[r²SCAN+SOC] hafnium diantimonide (No. 129), point defect Zr_Hf, sublattice concentration 1/8: density of states within about 0.4 eV of the Fermi level = 0.321 states/eV per atom
[HSE06+D3(BJ)] Li2TeCl6 (P-31m), neutral Cl vacancy, 27-atom cell: calculated gap between filled and empty levels = 1.627 eV, net spin moment of the cell = 1 μB, largest spin moment on one atom = 0.510 μB